{"compound": "NiNbO₄", "space_group": "P2/c", "system": "on the lattice of FeNbO4", "method": "DFT (PBEsol)", "net magnetic moment μ [μ_B/atom]": 0.2}
{"compound": "Cr₂AlNbSe₆", "space_group": "R3", "system": "+1.5% biaxial strain in the (0001) plane", "method": "DFT (PBEsol)", "net magnetic moment μ [μ_B/atom]": 0.4}
{"compound": "Cr₂S₃O₁₀", "space_group": "P2₁/m", "method": "PBE+U", "net magnetic moment μ [μ_B/atom]": 0.0}
{"compound": "tripotassium hexafluorocobaltate", "space_group": "Fm3̄m", "system": "+4.5% biaxial strain in the (001) plane", "method": "DFT (PBEsol)", "net magnetic moment μ [μ_B/atom]": 0.4}
{"compound": "Cs₄MgNi₃F₁₂", "space_group": "R3̄m", "method": "PBE+U", "net magnetic moment μ [μ_B/atom]": 0.3}
{"compound": "Co₂PtNi", "space_group": "Cmmm", "method": "SCAN", "net magnetic moment μ [μ_B/atom]": 1.2}
{"compound": "rutile VO2", "space_group": "P42/mnm", "method": "DFT-LDA", "net magnetic moment μ [μ_B/atom]": 0.3}
{"compound": "KV₂MoO₈", "space_group": "C2/m", "method": "PBE+U", "net magnetic moment μ [μ_B/atom]": 0.0}
{"compound": "Fe₃PtCo₄", "space_group": "P4/mmm", "method": "DFT (PBEsol)", "net magnetic moment μ [μ_B/atom]": 1.9}
{"compound": "FePtPdNi", "space_group": "Pmmm", "method": "rSCAN", "net magnetic moment μ [μ_B/atom]": 1.3}
{"compound": "Mn₇Fe₄CuO₁₆", "space_group": "C222", "method": "r2SCAN meta-GGA", "net magnetic moment μ [μ_B/atom]": 0.7}
{"compound": "Ca₃MnPtO₆", "space_group": "R3̄c", "method": "PBE+U", "net magnetic moment μ [μ_B/atom]": 0.0}